[r2SCAN+rVV10 on rescaled rev-vdW-DF2 geometries] diffusion of subsurface O toward the Rh(100) surface, O areal density 1.7 nm⁻², from the energetically preferred site 2.15–4.3 Å below the surface to that in the top 2.15 Å (remark: not checked against measurements; the saddle leads to a state with a displaced host atom; not the effective barrier, as the route passes a lower minimum that would trap the atom): E_TS − E_IS without zero-point energy = 1.48 eV
[rev-vdW-DF2] outward diffusion of F at the Si-terminated hexagonal MoSi2(10-11) surface, adsorbate density 5.6 F nm⁻² (4/cell), subsurface-to-surface path of the weakest-bound atom between its lowest-energy sites, initial depth up to 2.15 Å, remaining adsorbates on the surface (remark: not checked against measurements; metastable, as a structure with a displaced host atom lies lower; the saddle leads to a state with another adatom moved; not the effective barrier, as the route passes a lower minimum that would trap the atom): E_TS − E_IS without zero-point energy = 0.22 eV